Calculated properties

reaction Ru(CH2CHCHCH2)(PhEt)* → Ru(CH2CHCCH2)(PhEt)* + H* on Ru(10-15), PhEt: ethylbenzene by r²SCAN+rVV10//rev-vdW-DF2 (remark: the same calculation in rev-vdW-DF2 missed its lab check) -> activation barrier from the adsorbed reactant 0.69 eV, energy of the transition state relative to the gas-phase reactant -4.38 eV
clean, distorted cubic TaN(100) surface, surface N atom (bonded to 5 Ta; 0.6 Å below the surface's top heavy atom; one of 12 alike) by r²SCAN ΔSCF on r²SCAN+rVV10 geometries (remark: its lab check passed, but had no case like this; the thin slab distorts; the surface is metastable, as it has a lower form; the slab is probably too thin, so it may be 0.4 eV off) -> core-level N 1s binding energy (from the Fermi level, calibrated to one measured line) 397.33 eV, core-level N 1s binding-energy shift (relative to the substrate's own line) -1.10 eV, initial-state part of the N 1s shift (relative to the substrate's own line) -0.97 eV, final-state (screening) part of the N 1s shift (relative to the substrate's own line) -0.13 eV
amorphous SiO₂ surface with an OH density of 4.1 nm⁻², HfI4 adsorbed on a full inhibitor layer of (dimethylamino)trimethylsilane (bound by SiMe3(NMe2) + H* → SiC3H9* + C2H7N; 2.8 per nm²), in-plane cell area 1.45 nm², pressure of the gas 10 Pa by transition-state theory on rev-vdW-DF2//r²SCAN+rVV10 (remark: not checked against measurements; one patch of a glass that a learned potential made; the slab has a lower form; with estimated vibrations) -> log10 of the equilibrium fractional coverage by the intact molecule, ignoring reactions (250 °C) -11.3
CH₃C(CH₂)NH₂ adspecies on the Al termination of CuAl₂(001) (theta phase) by r²SCAN+rVV10//rev-vdW-DF2 (remark: the same calculation in rev-vdW-DF2 missed its lab check) -> adsorption energy (negative if bound) -2.10 eV, formation energy (against CH4(g), NH3(g) and H2(g)) 1.55 eV